DFT results

BrSbSn₂ (space group Amm2, No. 38) (at 1.5 GPa) was studied in optB86b-vdW, where its density of electronic states g(E) within roughly 0.2 eV on either side of the Fermi level equals 0.320 states/eV per atom and its average electron speed at the Fermi level equals 5.601 10⁵ m/s.
Within DFT-r2SCAN, Co₃Ge₂RuSi₂ (space group Cm, No. 8) (-3% biaxial strain in the (001) plane) is found to have a density of electronic states g(E) within roughly 0.2 eV on either side of the Fermi level of 0.527 states/eV per atom, an E_strain of 23.20 meV atom⁻¹ and an average in-plane stress (tensile positive) of -9.317 GPa.
GePdPtSi (space group Pmc2₁, No. 26) was studied in PBE+SOC, where its density of electronic states g(E) within roughly 0.2 eV on either side of the Fermi level equals 0.254 states/eV per atom.
Within DFT-PBE, NiRu₃ (space group Pmmm, No. 47) (+2% biaxial strain in the (001) plane) is found to have a density of electronic states g(E) within roughly 0.2 eV on either side of the Fermi level of 1.222 states/eV per atom, an average electron speed at the Fermi level of 3.744 10⁵ m/s, an E_strain of 17.68 meV atom⁻¹ and an average in-plane stress (tensile positive) of 10.31 GPa.
Al₄Cu₃Ni (space group P4/mmm, No. 123) was studied in vdW-DF-C09, where its density of electronic states g(E) within roughly 0.2 eV on either side of the Fermi level equals 0.229 states/eV per atom.
gamma-CuTi-type AgTi (+0.75% uniaxial strain along [100]) was studied in TPSS, where its density of electronic states g(E) within roughly 0.2 eV on either side of the Fermi level equals 0.443 states/eV per atom, its average electron speed at the Fermi level equals 4.168 10⁵ m/s, its E_strain equals 0.446 meV atom⁻¹ and its uniaxial stress (tension positive) equals 1.196 GPa.
Ag₃Cu₃SbSn (space group Pmm2, No. 25) (at 8 GPa) was studied in DFT-PBEsol, where its density of electronic states g(E) within roughly 0.2 eV on either side of the Fermi level equals 0.212 states/eV per atom.
Within DFT-PBEsol, Nb2VN3 (space group P-3m1) (at 3 GPa) is found to have a density of electronic states g(E) within roughly 0.2 eV on either side of the Fermi level of 0.592 states/eV per atom.
Within revPBE, CoNiPd₂Si₂Sn₂ (space group Pm, No. 6) (on the lattice of Pd2CoNiGe2Si2) is found to have a density of electronic states g(E) within roughly 0.2 eV on either side of the Fermi level of 0.237 states/eV per atom.
Within rSCAN, Ge₂Si₂TaZr (space group C2, No. 5) is found to have a density of electronic states g(E) within roughly 0.2 eV on either side of the Fermi level of 0.245 states/eV per atom.
CoNiGeSi (space group Pmm2) (-3% biaxial strain in the (100) plane, other dimensions held) was studied in optB86b-vdW (remark: doubtful: it relaxed to a cell whose proportions differ from the given one's by over 8%), where its density of electronic states g(E) within roughly 0.2 eV on either side of the Fermi level equals 0.528 states/eV per atom, its average electron speed at the Fermi level equals 3.238 10⁵ m/s, its E_strain equals 29.10 meV atom⁻¹ and its average in-plane stress (tensile positive) equals -13.77 GPa.
Within DFT-PBE, B₂LuOs₃ (space group P6/mmm, No. 191) (+1.6% biaxial strain in the (10-10) plane) is found to have a density of electronic states g(E) within roughly 0.2 eV on either side of the Fermi level of 0.554 states/eV per atom, an E_strain of 8.773 meV atom⁻¹ and an average in-plane stress (tensile positive) of 6.382 GPa.
Al₂CoRh (space group P4/mmm, No. 123) (+0.75% uniaxial strain along [100]) was studied in RPBE, where its density of electronic states g(E) within roughly 0.2 eV on either side of the Fermi level equals 0.400 states/eV per atom, its average electron speed at the Fermi level equals 3.621 10⁵ m/s, its E_strain equals 0.619 meV atom⁻¹ and its uniaxial stress (tension positive) equals 1.996 GPa.
AuH₂InO₄ (space group Pm, No. 6) was studied in DFT-PBEsol, where its density of electronic states g(E) within roughly 0.2 eV on either side of the Fermi level equals 0.298 states/eV per atom.
Al₆NbTi₂ (space group C222, No. 21) was studied in PBEsol+SOC, where its density of electronic states g(E) within roughly 0.2 eV on either side of the Fermi level equals 1.067 states/eV per atom.
Within DFT-PBEsol, Ta3Nb2C5 (space group C2/m) (-1% biaxial strain in the (001) plane) is found to have a density of electronic states g(E) within roughly 0.2 eV on either side of the Fermi level of 0.322 states/eV per atom, an E_strain of 5.217 meV atom⁻¹ and an average in-plane stress (tensile positive) of -7.572 GPa.
Co₆TaW (space group P6̄m2, No. 187) (+2% biaxial strain in the (10-10) plane, other dimensions held) was studied in DFT-PBE (remark: doubtful), where its density of electronic states g(E) within roughly 0.2 eV on either side of the Fermi level equals 0.762 states/eV per atom, its spin polarization ratio near the Fermi energy equals -12.35 % and its E_strain equals 15.46 meV atom⁻¹.
MnSi₂Ti (space group P2₁, No. 4) (-0.5% uniaxial strain along [001]) was studied in DFT-PBEsol, where its density of electronic states g(E) within roughly 0.2 eV on either side of the Fermi level equals 0.640 states/eV per atom, its spin polarization ratio near the Fermi energy equals 4.57 %, its maximum atom-resolved spin moment equals 0.579 Bohr magnetons, its E_strain equals 0.213 meV atom⁻¹ and its uniaxial stress (tension positive) equals -1.005 GPa.
Within DFT (LDA), HfN₂Ru₂Ti (space group P4mm, No. 99) is found to have a density of electronic states g(E) within roughly 0.2 eV on either side of the Fermi level of 1.174 states/eV per atom.
TaSiC2 (space group Pmm2) was studied in DFT-r2SCAN, where its density of electronic states g(E) within roughly 0.2 eV on either side of the Fermi level equals 0.311 states/eV per atom.
Co₂IrRh (space group P3m1, No. 156) was studied in revTPSS (remark: doubtful: the average over energy may be far from the value at the Fermi level itself, and can even change the other way), where its density of electronic states g(E) within roughly 0.2 eV on either side of the Fermi level equals 1.025 states/eV per atom.
TaSi3C4 (space group P3m1) was studied in RPBE, where its density of electronic states g(E) within roughly 0.2 eV on either side of the Fermi level equals 0.339 states/eV per atom.
B₈CrFe (space group P2/m, No. 10) (+1.5% uniaxial strain along [100]) was studied in DFT-PBEsol, where its density of electronic states g(E) within roughly 0.2 eV on either side of the Fermi level equals 0.221 states/eV per atom, its E_strain equals 2.404 meV atom⁻¹ and its uniaxial stress (tension positive) equals 7.057 GPa.
Within DFT-r2SCAN, a sheet of WNbTe4 (-1% biaxial strain in its plane) is found to have a density of electronic states g(E) within roughly 0.2 eV on either side of the Fermi level of 0.287 states/eV per atom, an E_strain of 2.950 meV atom⁻¹ and a mean in-plane 2D stress (positive = tensile) of -1.222 N/m.
Within r2SCAN+rVV10, GaHf₆Pb (space group Pm3̄, No. 200) is found to have a density of electronic states g(E) within roughly 0.2 eV on either side of the Fermi level of 0.973 states/eV per atom.
AgTa₃ (space group P2/m, No. 10) (on the lattice of Mo3Ag) was studied in DFT-r2SCAN, where its density of electronic states g(E) within roughly 0.2 eV on either side of the Fermi level equals 0.771 states/eV per atom and its average electron speed at the Fermi level equals 4.024 10⁵ m/s.
titanium carbide (TiC) (space group P6₃/mmc, No. 194) was studied in DFT-r2SCAN, where its density of electronic states g(E) within roughly 0.2 eV on either side of the Fermi level equals 0.105 states/eV per atom.
Within DFT-r2SCAN, CGeSn₂ (space group P3m1, No. 156) (+1% uniaxial strain along [0001]) is found to have a density of electronic states g(E) within roughly 0.2 eV on either side of the Fermi level of 0.200 states/eV per atom and an average electron speed at the Fermi level of 3.978 10⁵ m/s.
An atomically thin sheet of AuGaSeTe was studied in DFT-r2SCAN, where its density of electronic states g(E) within roughly 0.2 eV on either side of the Fermi level equals 0.589 states/eV per atom.
ZnSiN2 (space group P-6m2) (at 2 GPa) was studied in TPSS, where its density of electronic states g(E) within roughly 0.2 eV on either side of the Fermi level equals 0.367 states/eV per atom and its average electron speed at the Fermi level equals 3.535 10⁵ m/s.
Within r2SCAN+rVV10, CuSn (space group P6/mmm, No. 191) (+1.2% biaxial strain in the (0001) plane) is found to have a density of electronic states g(E) within roughly 0.2 eV on either side of the Fermi level of 0.382 states/eV per atom, an E_strain of 1.778 meV atom⁻¹ and an average in-plane stress (tensile positive) of 0.973 GPa.
PtRu (space group P6̄m2, No. 187) (+3% biaxial strain in the (11-20) plane) was studied in WC, where its density of electronic states g(E) within roughly 0.2 eV on either side of the Fermi level equals 1.531 states/eV per atom and its average electron speed at the Fermi level equals 3.408 10⁵ m/s.